Calculated properties

Q: What does GGA-PBEsol give for the (0 0 1) face of IrSiTe (space group P21/c) (14.5 Å thick film)?
A: The surface formation energy is 1.27 J m-2.

Q: What does GGA-PBEsol give for BaLa5Sb6 (space group C2/m)?
A: The lowest optical phonon frequency at Γ (imaginary shown as negative) is 61.37 cm^-1.

Q: What does HSE give for a neutral Se_W center (site 2 of 3) in NbW3SSe7 (space group Pm) (24-atom supercell)?
A: The average DOS within approximately ±0.4 eV of the Fermi level is 0.348 states/eV per atom.

Q: What does AM05 give for the (1 1 0) face of Hf3Se (space group Cmcm) (10.1 Å thick film)?
A: The average DOS within approximately ±0.2 eV of the Fermi level is 0.949 states/eV per atom.

Task: estimate the r²SCAN result for ordered Sr2Al0.5Ga0.5Te4 (space group Pm).
Answer: average nearest-neighbor distance around Ga (CN = 4) 2.621 angstrom and average nearest-neighbor distance around Al (CN = 4) 2.610 angstrom

Task: estimate the HSE result for a Pt_Fe center in L12 Fe3Ga (x_Pt = 16.7%).
Answer: average DOS within approximately ±0.4 eV of the Fermi level 0.352 states/eV per atom, spin polarisation near the Fermi level -32.78 %, net spin magnetisation per cell 14.61 μ_B and maximum atom-resolved spin moment 3.158 μ_B

Q: What does r²SCAN+rVV10 give for Ga substituting for Ge (site 1 of 3) in Sr4SiGe3 (space group Pmm2) (1 in 12)?
A: The average DOS within approximately ±0.4 eV of the Fermi level is 0.313 states/eV per atom.

Experiment gives bulk TaRhP (C37 (Co2Si type), Pnma) a band gap of 0 eV (a metal, no gap).
Task: estimate the HISS result for the (001) surface of TaRhP (space group Pnma) (10.7 Å film).
Answer: computed bandgap 0.00 eV